{"formula": "InGa3As4", "sg": "P-43m", "xc": "DFT-LDA", "calculated band gap [eV]": 0.00, "experiment": "In0.25Ga0.75As (alloy, F-43m): band gap = 1.18 eV (film, strained on GaAs, optical measurement)"}